Calculated properties

[B2GP-PLYP-D3(BJ)//ωB97X-D3(BJ)] gas-phase dissociative electron attachment e⁻ + Ru(CO)4(py) → Ru(CO)3(py)⁻ + CO, py: pyridine (remark: not checked against measurements): E_th (thermochemical, 0 K) = 0.20 eV
[r2SCAN on HSE06 geometries] alpha-Al2O3 (space group R-3c), F on O's site next to Ge on Al's site, charge -1, spin 1/2, about C1 symmetry, nucleus: Al with 6 O at 1.87 to 2.03 Å, 3.03 Å from the atom with the most spin (remark: this charge is never the stable one): ²⁷Al nuclear quadrupole coupling constant (NQCC) = 3.07 MHz, local spin population from Voronoi analysis = 0.045 electrons
[r2SCAN] NiSi2 (space group Fm-3m), F trapped at a vacancy of Si, F next to 1 Si and 1 Ni (remark: rough, from a coarse k-mesh): relaxation volume ΔV_rel = -0.1 Å³
[r2SCAN] carbon on the hafnium site near the interface of a-HfO2 on a-SiO2, 0.1 Å into the amorphous SiO2 from interface 2, at a site bonded to 7 O, Fermi level at the VBM of amorphous HfO2, against graphite and hcp Hf (remark: one site in one model; includes a wider rearrangement of the stack; not converged with the cell's size; its depth differs with its charge; not checked against measurements): ΔH_f (q = +2) = 7.68 eV